Q: What does DFT (r2SCAN) give for Al6Ru in Cmcm?
A: The colour CIELAB (L*) is 82, the colour CIELAB (a*) is -1, the colour CIELAB (b*) is 0.00 and the colour CIELAB (C*) is 1.